DFT results

At the PET-OMAD-S (machine-learned potential) level, SrBiO2I (space group Cmcm, orthorhombic) (ε_[100] = -0.5%, uniaxial) shows a lowest zone-centre optic mode frequency (negative when imaginary) of 46.91 1/cm.
According to non-SCC DFTB (tight binding), β-tridymite SiO2 (under uniaxial strain of +1.6% in the [0001] direction, other dimensions fixed) has a lowest zone-centre optic mode frequency (negative when imaginary) of -82.32 1/cm.